Simulation summary

Se on O's site in beta-Ga2O3 (C2/m) (on the O site with 3 Ga neighbours at a mean 1.91 Å, net spin 0 μB at charge +2 and 1 μB at charge +1) was studied in r2SCAN (remark: one charge is never the lowest (negative U)), where its mass-weighted atomic displacement between the relaxed +2 and +1 charge states equals 4.94 amu^½ Å and its max. atomic displacement, +2/+1 equals 0.66 Å.